Simulation summary

NaLaTiO4 [P4/nmm] by an optimally tuned hybrid (PBE-based) => optimally tuned α_SR 22.2 %, Wannier function spread (tuning orbital) 1.51 Å²
GaAlSb2 [P-4m2] by an optimally tuned hybrid (PBE-based) => optimally tuned α_SR 27.2 %, Wannier function spread (tuning orbital) 3.75 Å²